Computed values

formula, space group, system, functional, remark, surface formation energy [J/m^2]
Li2MgSi, No. 215, (321)-oriented surface, r2SCAN, perhaps lowered by a distortion, 0.84
ordered HgGe0.5Si0.5As2, No. 82, (121)-oriented surface, PBEsol, -, 0.54
In3S4, No. 227, (210)-oriented surface, r2SCAN, -, 0.14
NaLi2Ag2, No. 123, (201)-oriented surface, r2SCAN, -, 0.43
Cu2BeSnTe4, I-42m, (001) surface, r2SCAN, -, 0.38
BaRh2Ga2, No. 70, (101)-oriented surface, r2SCAN, -, 1.04
PaPt3, No. 194, (10-12)-oriented surface, r2SCAN, -, 1.69
Ba2Tm2Zn8O13, No. 8, (001)-oriented surface, r2SCAN, may be polar, 0.82
Cu4TiTe4, I-42m, (101) surface, r2SCAN, -, 0.45
GaSiTe3, No. 162, (10-13)-oriented surface, r²SCAN+rVV10, -, 0.20
Ag2HgGeS4, No. 7, (100)-oriented surface, r²SCAN+rVV10, -, 0.48
Sr2Ca3Bi4, No. 14, (010)-oriented surface, r²SCAN+rVV10, -, 0.66
HgCd2S3, No. 36, (310)-oriented surface, r2SCAN, -, 0.34
TbCu2In, Fm-3m, (331) surface, PBEsol, -, 1.49
MnCo5Ga4, No. 123, (103)-oriented surface, r2SCAN, -, 1.90
PrGeO, R-3m, (0001) surface, r2SCAN, -, 0.88
AgAuTe4, P2/c, (110) surface, r²SCAN+rVV10, -, 0.38
Mg5Rh6Ge, Immm, (100) surface, r2SCAN, -, 1.72
ScNbNi2Pb2, No. 160, "(10-14)-oriented surface, nonmagnetic calculation", r2SCAN, may be polar, 1.69
In3AsSe2S, No. 31, (121)-oriented surface, r²SCAN+rVV10, perhaps lowered by a distortion, 0.59
BaMg10Ag2, No. 69, (113)-oriented surface, r2SCAN, -, 0.75
AlSiCN, No. 156, (01-13)-oriented surface, r²SCAN+rVV10, may be polar, 3.27
Bi3AsTe3S3, No. 160, (10-17)-oriented surface, r²SCAN+rVV10, -, 0.42
SrCaNi(PO4)2, No. 2, (01-1)-oriented surface, r²SCAN+U, -, 0.49